Calculated properties

a GeNbPt(001) slab (space group Pnma) (3.7 Å thick) was studied in DFT (r2SCAN), where its surface energy equals 1.68 J/m². Within vdW-DF2, HfSe2Te2Ti (space group P3m1) is found to have a density of states within about 0.4 eV of the Fermi level of 0.430 states/eV per atom.